* Pr₂AuP₃ (praseodymium gold phosphide) in Pnma, no. 62, (100) surface plane: DFT-r2SCAN (remark: perhaps lowered by a distortion) surface energy 0.9 J/m²